Calculated properties

Within ωB97X-V, the transition state of the gas-phase ligand exchange MoOF4 + SiH3N(CH3)2 → MoO(N(CH3)2)F3 + SiH3F (singlet PES) is found to have a magnitude of ν_imag of 221 1/cm and a Hirshfeld charge of the first reactant fragment of -0.02 e. missing O atom near the interface of amorphous Al₂O₃ with amorphous InGaZn₄O₇ (5.1 Å into the amorphous Al2O3 from interface 2, total charge 0, reaction: the O vacancy + H2 → 2 H on its cations) was studied in HISS (remark: one path at one site in one model; not checked against measurements), where its final-state energy relative to the isolated neutral site and gas-phase H₂ equals -0.96 eV.